Within DLPNO-CCSD(T)/CBS//B3LYP-D4 plus ωB97M-V/SMD solvation, the aqueous cleavage of the Si-C bond of Si(OH)3-CH2SiH3 (a cluster model of SiC or SiCO) by F⁻ (1 further explicit water, etchant at 1 mol/L, associative path) (remark: this method missed its lab check; B3LYP-D4 and ωB97M-V disagree, so the saddle may be misplaced; with so few waters the separated reactants lie too high, so the etchant seems too reactive) is found to have a Gibbs free energy of activation ΔG‡ at 25 °C for the greatest climb from the reactants or any previously reached minimum of 99.3 kJ/mol and a per-bond log10 TST rate (rate in s⁻¹) for 1 M etchant at T = 25 °C of -4.6.

the breaking of the silicon–silicon bond in SiH(GeH₃)(SiH₃)-SiH₃ (a molecular model of SiGe) by reaction with liquid water (extra explicit H2O: 3, medium: pure water, mechanism: direct with no adduct) was studied in PBE0-D3(BJ)/SMD//B3LYP-D4 (remark: this method missed its lab check), where its Gibbs free energy of activation ΔG‡ at 25 °C for the greatest climb from the reactants or any previously reached minimum equals 141.7 kJ/mol and its common logarithm of the transition-state theory (TST) rate per bond per second in pure water at 25 °C equals -12.0.

Si nitride Si-N scission by HF (Si(NH₂)₂F-NHSiH₃ cluster, aqueous phase) (4 additional explicit water molecules, 1 M etchant, associative pathway, not the lowest path found) was studied in r2SCAN-D4/SMD//B3LYP-D4 (remark: this method missed its lab check; ωB97M-V's Si-N barriers are far below those from measured etch rates), where its Gibbs free energy of activation ΔG‡ at 25 °C for the greatest climb from the reactants or any previously reached minimum equals 59.2 kJ/mol.

Within LC-ωPBE-D3(BJ)/SMD//B3LYP-D4, acid hydrolysis of the Si–N bond in the SiCN cluster model Si(NH₂)₃-NHSi(CH₃)₃ by aqueous H₃O⁺ (associative pathway, 3 additional explicit waters, etchant concentration 1 mol/L) (remark: this method missed its lab check; probably overstates the barrier, as another protonated group would leave first; ωB97M-V's Si-N barriers are far below those from measured etch rates) is found to have a Gibbs free energy of activation ΔG‡ at 25 °C for the greatest climb from the reactants or any previously reached minimum of 54.0 kJ/mol and a per-bond log10 TST rate (rate in s⁻¹) for 1 M etchant at T = 25 °C of 3.3.

H₃O⁺-assisted Si–N bond scission by HF in water at a corner Si(OH)-NH unit of the silicon nitride cage cluster Si₄(NH)₆ with its remaining corners capped by H (extra explicit H2O: 3, etchant: 1 mol/L, preassociated, mechanism: associative, path: alternative to lowest found) was studied in r2SCAN-D4/SMD//B3LYP-D4 (remark: this method missed its lab check; ωB97M-V's Si-N barriers are far below those from measured etch rates), where its Gibbs free energy of activation ΔG‡ at 25 °C for the greatest climb from the reactants or any previously reached minimum equals 19.9 kJ/mol.

the wet chemical oxidation of the Ge-Si bond in SiGe (cluster model Ge(SiH₃)₃-SiH₃) by aqueous H₂O₂ (one-step oxidation, [etchant] = 1 M, 3 extra explicit H2O) was studied in r2SCAN-D4/SMD//B3LYP-D4 (remark: this method missed its lab check; ωB97M-V's barriers for Ge and SiGe are far above those from measured etch rates), where its Gibbs free energy of activation ΔG‡ at 25 °C for the greatest climb from the reactants or any previously reached minimum equals 94.2 kJ/mol and its per-bond log10 TST rate (rate in s⁻¹) for 1 M etchant at T = 25 °C equals -3.7.

Within LC-ωPBE-D3(BJ)/SMD//B3LYP-D4, Si-Si bond breaking by a pair of HF molecules in water for silicon modeled as a Si(SiH₃)₂(OH)-SiH₃ cluster (extra explicit H2O: 3, etchant: 1 mol/L, preassociated, mechanism: associative, path: alternative to lowest found) (remark: this method missed its lab check) is found to have a Gibbs free energy of activation ΔG‡ at 25 °C for the greatest climb from the reactants or any previously reached minimum of 127.5 kJ/mol.

Within LC-ωPBE-D3(BJ)/SMD//B3LYP-D4, silicon–oxygen bond rupture by the combined action of HF and H₃PO₄ in water for the Si(OSiH₃)₂(CH₃)–OSiH₃ cluster representing a low-k organosilicate (associative mechanism, 3 additional explicit waters, preformed etchant complex at 1 mol/L) (remark: this method missed its lab check) is found to have a Gibbs free energy of activation ΔG‡ at 25 °C for the greatest climb from the reactants or any previously reached minimum of 75.8 kJ/mol and a base-10 logarithm of the per-bond Eyring rate in s⁻¹ at 25 °C and a pre-associated etchant concentration of 1 mol L⁻¹ of -0.5.

the aqueous cleavage of the Al-O bond of Al(OH)2(H2O)-OAl(OH)2(H2O) (a cluster model of Al2O3) by H2PO4⁻ (3 further explicit waters, etchant at 1 mol/L, an alternative to the lowest path found, a path on which the metal first binds the new group) was studied in LC-ωPBE-D3(BJ)/SMD//B3LYP-D4 (remark: this method missed its lab check; the metal has fewer neighbors than in many solids, so may react far more easily than its film; the metal may hold too few waters; ωB97M-V's barriers on metals are below measured ones; forms with a further bridge, which can be much lower, were left out), where its Gibbs free energy of activation ΔG‡ at 25 °C for the greatest climb from the reactants or any previously reached minimum equals 40.7 kJ/mol.

Within ωB97M-V/C-PCM//B3LYP-D4, the aqueous cleavage of the Si-C bond of Si(OSiH3)3-CH3 (a cluster model of a low-k organosilicate) by HF2⁻ (3 further explicit waters, etchant at 1 mol/L, associative path) (remark: this method missed its lab check) is found to have a Gibbs free energy of activation ΔG‡ at 25 °C for the greatest climb from the reactants or any previously reached minimum of 171.1 kJ/mol and a per-bond log10 TST rate (rate in s⁻¹) for 1 M etchant at T = 25 °C of -17.2.

the reaction of the HF₂⁻ anion with TaO(OH)₂–OTaO(OH)₂ (model compound for Ta₂O₅) that cleaves the Ta–O linkage in water (pathway with the entering group first bound to the metal, at 1 M etchant with 3 more explicit waters) was studied in r2SCAN-D4/SMD//B3LYP-D4 (remark: this method missed its lab check; rough, as its top isn't a saddle; the metal has fewer neighbors than in many solids, so may react far more easily than its film; the metal may hold too few waters; ωB97M-V's barriers on metals are below measured ones; forms with a further bridge, which can be much lower, were left out), where its Gibbs free energy of activation ΔG‡ at 25 °C for the greatest climb from the reactants or any previously reached minimum equals 78.2 kJ/mol and its per-bond log10 TST rate (rate in s⁻¹) for 1 M etchant at T = 25 °C equals -0.9.

Within LC-ωPBE-D3(BJ)/SMD//B3LYP-D4, the Si-Si dimer bond cleavage step of silicon etching by aqueous OH⁻ (modeled at SiH-Si in a cage of nine Si atoms cut from Si(100) and capped with H) (with 3 extra explicit water molecules and 1 M etchant, via a direct route with no adduct, other than the lowest route identified) (remark: this method missed its lab check) is found to have a Gibbs free energy of activation ΔG‡ at 25 °C for the greatest climb from the reactants or any previously reached minimum of 66.9 kJ/mol.

the SiON wet-etch step in which F⁻ cleaves the Si-O bond of the model cluster Si(NH₂)(OH)₂-OSiH₃ in water (associative pathway, 3 additional explicit waters, etchant concentration 1 mol/L) was studied in ωB97M-V/C-PCM//B3LYP-D4 (remark: this method missed its lab check), where its Gibbs free energy of activation ΔG‡ at 25 °C for the greatest climb from the reactants or any previously reached minimum equals 58.5 kJ/mol and its per-bond log10 TST rate (rate in s⁻¹) for 1 M etchant at T = 25 °C equals 2.5.

Within r2SCAN-D4/SMD//B3LYP-D4, the aqueous Ge(OH)₃-OSiH₃ + H₂SO₄ reaction (Ge–O cleavage, SiGe oxide cluster model) (associative mechanism, 3 additional explicit waters, preformed etchant complex at 1 mol/L) (remark: this method missed its lab check) is found to have a Gibbs free energy of activation ΔG‡ at 25 °C for the greatest climb from the reactants or any previously reached minimum of 38.5 kJ/mol and a base-10 logarithm of the per-bond Eyring rate in s⁻¹ at 25 °C and a pre-associated etchant concentration of 1 mol L⁻¹ of 6.0.

Within PBE0-D3(BJ)/SMD//B3LYP-D4, the aqueous-phase reaction of NH₃ with Si(SiH₃)F₂-SiH₃ (Si cluster model) that breaks the Si-Si bond (associative pathway, 3 additional explicit waters, etchant concentration 1 mol/L) (remark: this method missed its lab check) is found to have an overall free-energy barrier ΔG‡ (25 °C, largest climb from the reactants or any earlier minimum, even an off-pathway one) of 106.4 kJ/mol and a per-bond log10 TST rate (rate in s⁻¹) for 1 M etchant at T = 25 °C of -5.8.

Within LC-ωPBE-D3(BJ)/SMD//B3LYP-D4, the oxidation of the Si–H bond in the silicon cluster model Si(SiH₃)₃–H by peracetic acid in water (one-step oxidation, [etchant] = 1 M, 3 extra explicit H2O) (remark: this method missed its lab check; B3LYP-D4 and ωB97M-V disagree, so the saddle may be misplaced) is found to have a Gibbs free energy of activation ΔG‡ at 25 °C for the greatest climb from the reactants or any previously reached minimum of 165.2 kJ/mol and a per-bond log10 TST rate (rate in s⁻¹) for 1 M etchant at T = 25 °C of -16.2.

Within PBE0-D3(BJ)/SMD//B3LYP-D4, the wet-etch step in which aqueous NH₂O⁻ breaks the Si-H bond in silicon native oxide (modeled as the cluster Si(OSiH₃)₃-H) (associative pathway, 3 additional explicit waters, etchant concentration 1 mol/L) (remark: this method missed its lab check) is found to have a Gibbs free energy of activation ΔG‡ at 25 °C for the greatest climb from the reactants or any previously reached minimum of 49.6 kJ/mol and a per-bond log10 TST rate (rate in s⁻¹) for 1 M etchant at T = 25 °C of 4.1.

the oxidation of the Ge–Ge bond in the germanium cluster model Ge(GeH₃)F₂–GeH₃ by peracetic acid in aqueous solution (3 additional explicit water molecules, 1 M etchant, single-step oxidation, alternative to the lowest pathway found) was studied in ωB97M-V/C-PCM//B3LYP-D4 (remark: this method missed its lab check; ωB97M-V's barriers for Ge and SiGe are far above those from measured etch rates), where its Gibbs free energy of activation ΔG‡ at 25 °C for the greatest climb from the reactants or any previously reached minimum equals 123.5 kJ/mol.

Within LC-ωPBE-D3(BJ)/SMD//B3LYP-D4, the cleavage of the Si–Br bond in SiH(SiH₃)₂–Br (a cluster model of halogen-etched silicon) by HF in aqueous solution (3 extra explicit H2O, [etchant] = 1 M, direct route, no adduct) (remark: this method missed its lab check; rough, as its top isn't a saddle) is found to have a Gibbs free energy of activation ΔG‡ at 25 °C for the greatest climb from the reactants or any previously reached minimum of 31.5 kJ/mol and a per-bond log10 TST rate (rate in s⁻¹) for 1 M etchant at T = 25 °C of 7.3.

Within LC-ωPBE-D3(BJ)/SMD//B3LYP-D4, the aqueous-phase attack of the H₂F₃⁻ ion that cleaves the Si–N bond of Si(OH)₃-NHSiH₃ (a cluster representing silicon nitride) (associative pathway, 3 additional explicit waters, etchant concentration 1 mol/L) (remark: this method missed its lab check; ωB97M-V's Si-N barriers are far below those from measured etch rates) is found to have a Gibbs free energy of activation ΔG‡ at 25 °C for the greatest climb from the reactants or any previously reached minimum of 58.0 kJ/mol and a per-bond log10 TST rate (rate in s⁻¹) for 1 M etchant at T = 25 °C of 2.6.

the aqueous Si(OH)₂F-OSi(OH)₃ + F⁻ reaction (Si–O cleavage, SiO₂ cluster model) (associative pathway, 3 additional explicit waters, etchant concentration 1 mol/L) was studied in PBE0-D3(BJ)/SMD//B3LYP-D4 (remark: this method missed its lab check), where its Gibbs free energy of activation ΔG‡ at 25 °C for the greatest climb from the reactants or any previously reached minimum equals 67.9 kJ/mol and its per-bond log10 TST rate (rate in s⁻¹) for 1 M etchant at T = 25 °C equals 0.9.

Within PBE0-D3(BJ)/SMD//B3LYP-D4, the aqueous oxidation of the Si-As bond of Si(OH)3-AsH2 (a cluster model of arsenic-doped silicon) by HO2⁻ (stepwise oxidative pathway, 1 M etchant, 3 added explicit waters) (remark: this method missed its lab check) is found to have a Gibbs free energy of activation ΔG‡ at 25 °C for the greatest climb from the reactants or any previously reached minimum of 43.2 kJ/mol and a per-bond log10 TST rate (rate in s⁻¹) for 1 M etchant at T = 25 °C of 5.2.

the aqueous cleavage of the Ge-Ge bond of Ge(GeH3)(OH)2-GeH3 (a cluster model of germanium) by water (helped by F⁻) (3 additional explicit water molecules, 1 M etchant, associative pathway, not the lowest path found) was studied in ωB97M-V/C-PCM//B3LYP-D4 (remark: this method missed its lab check; ωB97M-V's barriers for Ge and SiGe are far above those from measured etch rates), where its Gibbs free energy of activation ΔG‡ at 25 °C for the greatest climb from the reactants or any previously reached minimum equals 107.1 kJ/mol.

Within PBE0-D3(BJ)/SMD//B3LYP-D4, the aqueous oxidation of the Ge-Sn bond of Ge(OH)3-SnH3 (a cluster model of GeSn) by HO2⁻ (3 further explicit waters, etchant at 1 mol/L, multistep oxidation) (remark: this method missed its lab check) is found to have a Gibbs free energy of activation ΔG‡ at 25 °C for the greatest climb from the reactants or any previously reached minimum of 50.2 kJ/mol and a per-bond log10 TST rate (rate in s⁻¹) for 1 M etchant at T = 25 °C of 4.0.

Within PBE0-D3(BJ)/SMD//B3LYP-D4, the aqueous cleavage of the Si-Si bond of Si(OH)3-SiH3 (a cluster model of silicon) by acid hydrolysis with H3O⁺ (3 further explicit waters, etchant at 1 mol/L, associative path) (remark: this method missed its lab check; probably too high, as the hydronium must stay beside the bond) is found to have a Gibbs free energy of activation ΔG‡ at 25 °C for the greatest climb from the reactants or any previously reached minimum of 138.2 kJ/mol and a per-bond log10 TST rate (rate in s⁻¹) for 1 M etchant at T = 25 °C of -11.4.

Within r2SCAN-D4/SMD//B3LYP-D4, aqueous-phase scission by HCl of the Ga–N linkage in the [Ga(OH)₃–NH₂]⁻ cluster representing GaN in basic solution (route starting with metal binding of the new group, in 1 M pre-associated etchant with 3 extra explicit solvent waters) (remark: this method missed its lab check; the metal has fewer neighbors than in many solids, so may react far more easily than its film; the metal may hold too few waters; ωB97M-V's barriers on metals are below measured ones) is found to have a Gibbs free energy of activation ΔG‡ at 25 °C for the greatest climb from the reactants or any previously reached minimum of 31.2 kJ/mol and a base-10 logarithm of the per-bond Eyring rate in s⁻¹ at 25 °C and a pre-associated etchant concentration of 1 mol L⁻¹ of 7.3.

the reaction of the In₂O₃ model cluster In(OH)₂(H₂O)-OIn(OH)₂(H₂O) with HF₂⁻ and NH₄⁺ in water that breaks the In–O bond (3 extra explicit H2O, [etchant] = 1 M (pre-associated), not the lowest path found, metal first coordinates the incoming group) was studied in ωB97M-V/SMD//B3LYP-D4 (remark: this method missed its lab check; the metal has fewer neighbors than in many solids, so may react far more easily than its film; the metal may hold too few waters; ωB97M-V's barriers on metals are below measured ones; forms with a further bridge, which can be much lower, were left out), where its Gibbs free energy of activation ΔG‡ at 25 °C for the greatest climb from the reactants or any previously reached minimum equals 52.8 kJ/mol.

Within PBE0-D3(BJ)/SMD//B3LYP-D4, the aqueous cleavage of the Ge-O bond of GeH(GeH3)2-OH (a cluster model of germanium) by F⁻ (associative pathway, 3 additional explicit waters, etchant concentration 1 mol/L) (remark: this method missed its lab check; rough, as its top isn't a saddle) is found to have a Gibbs free energy of activation ΔG‡ at 25 °C for the greatest climb from the reactants or any previously reached minimum of 85.8 kJ/mol and a per-bond log10 TST rate (rate in s⁻¹) for 1 M etchant at T = 25 °C of -2.2.

Within ωB97M-V/SMD//B3LYP-D4, the aqueous cleavage of the In-O bond of In(OH)2(H2O)-OGa(OH)2(H2O) (a cluster model of an oxide of In, Ga, Zn or Sn, such as IGZO or ITO) by H3PO4 (pathway with the entering group first bound to the metal, at 1 M etchant with 3 more explicit waters) (remark: this method missed its lab check; the metal has fewer neighbors than in many solids, so may react far more easily than its film; the metal may hold too few waters; ωB97M-V's barriers on metals are below measured ones; forms with a further bridge, which can be much lower, were left out) is found to have a Gibbs free energy of activation ΔG‡ at 25 °C for the greatest climb from the reactants or any previously reached minimum of 48.7 kJ/mol and a per-bond log10 TST rate (rate in s⁻¹) for 1 M etchant at T = 25 °C of 4.3.

the aqueous cleavage of the Si-O bond of Si(OH)2-O in the ring Si(OH)2O(Si(OH)2O)3 (a cluster model of SiO2) by HF2⁻ (associative pathway, 3 additional explicit waters, etchant concentration 1 mol/L) was studied in LC-ωPBE-D3(BJ)/SMD//B3LYP-D4 (remark: this method missed its lab check), where its Gibbs free energy of activation ΔG‡ at 25 °C for the greatest climb from the reactants or any previously reached minimum equals 52.2 kJ/mol and its per-bond log10 TST rate (rate in s⁻¹) for 1 M etchant at T = 25 °C equals 3.6.

Within PBE0-D3(BJ)/SMD//B3LYP-D4, the reaction of the H₂PO₄⁻ anion with Si(OH)₃–OSiH₃ (model compound for SiO₂) that cleaves the Si–O linkage in water (associative pathway, 3 additional explicit waters, etchant concentration 1 mol/L) (remark: this method missed its lab check) is found to have a Gibbs free energy of activation ΔG‡ at 25 °C for the greatest climb from the reactants or any previously reached minimum of 65.4 kJ/mol and a per-bond log10 TST rate (rate in s⁻¹) for 1 M etchant at T = 25 °C of 1.3.

Within r2SCAN-D4/SMD//B3LYP-D4, the aqueous cleavage of the Si-N bond of Si(NH2)3-NH2 (a cluster model of silicon nitride) by acetic acid (3 further explicit waters, etchant at 1 mol/L, an alternative to the lowest path found, associative path) (remark: this method missed its lab check; ωB97M-V's Si-N barriers are far below those from measured etch rates) is found to have a Gibbs free energy of activation ΔG‡ at 25 °C for the greatest climb from the reactants or any previously reached minimum of 23.1 kJ/mol.